Simulation summary

the reaction CH3C(C)CHC(C)C* → CH3C(C)CHCC* + C* on Ru(0001) by RPBE//rev-vdW-DF2 => forward activation barrier from the adsorbed reactant 0.97 eV